DFT results

formula	space group	method	result
SrCaCuGa	Amm2	r²SCAN	orbital-resolved DOS at EF for Sr 4d (eV⁻¹ per Sr atom) 0.79; orbital-resolved DOS at EF for Ca 3d (eV⁻¹ per Ca atom) 0.50; orbital-resolved DOS at EF for Cu 3d (eV⁻¹ per Cu atom) 0.12; orbital-resolved DOS at EF for Ga 4s (eV⁻¹ per Ga atom) 0.019; orbital-resolved DOS at EF for Ga 4p (eV⁻¹ per Ga atom) 0.94
BaAl2(P2O7)2	P-1	r²SCAN	elastic shear modulus 59.3 GPa; elastic modulus (E) 139 GPa; negative ratio of transverse to axial strain 0.17; D_calc 3.36 g/cc; modulus of hydrostatic compression 67.1 GPa; universal anisotropic index 0.31
ordered Mg3In0.75Ga0.25	P4/mmm	r²SCAN	orbital-resolved DOS at EF for In 5s (eV⁻¹ per In atom) 0.060; orbital-resolved DOS at EF for In 5p (eV⁻¹ per In atom) 0.63; orbital-resolved DOS at EF for Ga 4s (eV⁻¹ per Ga atom) 0.052; orbital-resolved DOS at EF for Ga 4p (eV⁻¹ per Ga atom) 0.65
TiZn3Ga3	R-3m	r²SCAN	dNN(Ga–Ga) 2.68 angstrom; NN Ti–Ga separation 2.68 angstrom; dNN(Zn–Zn) 2.68 angstrom
TaCo4Pd	F-43m	r²SCAN	formation energy from the elements -0.1 eV per atom
NdScSi	I4/mmm	r²SCAN	ε1 at 633 nm 2.5; Im(ε) at 633 nm 19
ScAu2In2	Pmmn	r²SCAN	mean atoms-in-molecules (AIM) charge on Sc 1.64 e; mean atoms-in-molecules (AIM) charge on Au -1.26 e; mean atoms-in-molecules (AIM) charge on In 0.44 e
Sr(BF4)2	C2/m	r²SCAN	Pugh's ductility index (B/G) 3.10; speed of longitudinal sound waves 4.13 km s⁻¹; transverse sound velocity 1.96 km s⁻¹; average elastic wave velocity vm 2.21 km s⁻¹; Debye temperature 288 K; minimum lattice thermal conductivity κ_min 0.86 W/mK
Cr2Ni9Ga	P4/mmm	r²SCAN	ε1 at 633 nm -14; Im(ε) at 633 nm 34
RbAgPu2Cl8	P2/m	r2SCAN+rVV10	formation energy from the elements -2.1 eV per atom
ordered Rb0.5K0.5TlTe	P-3m1	r2SCAN+rVV10	mean atomic volume 36 Å³ per atom
Mg8Pt6Sb	R-3	r²SCAN	NN Mg–Pt separation 2.69 angstrom; NN Pt–Sb separation 2.72 angstrom
NiVO4	Cm	r2SCAN+U	second-order elastic constant C44 47.3 GPa; second-order elastic constant C55 83.1 GPa; second-order elastic constant C66 52.3 GPa; second-order elastic constant C15 -59.8 GPa; second-order elastic constant C25 -28.8 GPa; second-order elastic constant C35 -73.1 GPa
AuSn4Se2S	P2/m	r2SCAN+rVV10	volume-normalized absorption cross section of a small nanosphere in water (400–700 nm) 13 μm²/μm³; volume-normalized absorption cross section of a small nanosphere in water (700–1350 nm) 4.5 μm²/μm³
RbAc(HF2)2F2	C2/c	r²SCAN	energy above the convex hull 37 meV atom⁻¹; cohesive energy per atom 4.53 eV per atom; D_calc 5.16 g/cc; energy of formation including the spin-orbit interaction -3.110 eV per atom
ScVGe	P4/nmm	r²SCAN	NN V–Ge separation 2.60 angstrom; NN Sc–Ge separation 2.76 angstrom